## Mg2Si2PAs3 [C2, no. 5]
PBEsol results
hole mass (harmonic mean over directions): 0.252 m_e
shear modulus (Hill average): 28.11 GPa
Young's modulus (Hill average): 73.75 GPa
Poisson's ratio (Hill average): 0.312
longitudinal speed of sound in a polycrystal: 5.572 km/s
transverse speed of sound in a polycrystal: 2.914 km/s

## SnSi9 [I-4]
PBEsol results
hole mass (harmonic mean over directions): 0.209 m_e
shear modulus (Hill average): 56.02 GPa
Young's modulus (Hill average): 138.2 GPa
elastic constant C11: 151.4 GPa
elastic constant C12: 49.01 GPa

## Ca3Zn3S4Te2 [P3m1, no. 156]
r²SCAN results
hole mass (harmonic mean over directions): 0.776 m_e

## Li2Ga2SeS3 [C2]
WC results
hole mass (harmonic mean over directions): 0.551 m_e
energy of mixing from LiGaS2 and LiGaSe2 in the I-42d structure: 2.365 meV/atom

## Ti4Pd3PtGe4 [P-43m, no. 215]
r²SCAN results
hole mass (harmonic mean over directions): 0.731 m_e
highest zone-centre vibration of the computed cell: 280.9 cm⁻¹
energy of mixing from TiPtGe and TiPdGe in the F-43m structure: 1.119 meV/atom

## NaBeAs [P-6m2]
PBEsol results
hole mass (harmonic mean over directions): 0.513 m_e
shear modulus (Hill average): 29.53 GPa
Young's modulus (Hill average): 73.22 GPa
energy relative to the P63/mmc structure: 21.77 meV/atom
Poisson's ratio (Hill average): 0.240

## K4TlF5 [I4]
LMBJ results
remark: doubtful
hole mass (harmonic mean over directions): 1.562 m_e

## Na6O2S [P-31m, no. 162]
LDA results
remark: doubtful
hole mass (harmonic mean over directions): 5.077 m_e